compound	symmetry	case	theory	electron-phonon coupling λ
MoGeAs	C2/m, #12	spin-orbit: if heavy	linear response in r²SCAN	0.15